Calculated properties

PBEsol gives substitutional Mo on the W site at the 1/2⟨111⟩ 71° mixed dislocation in tungsten (Im-3m) (b = 1/2⟨111⟩, line direction ⟨111⟩, slip plane (110), defect spacing of 8.2 Å along the line) a Mo nearest-neighbour distance in bulk of 2.73 Å and a Löwdin partial charge of Mo in bulk material of 0.15 e.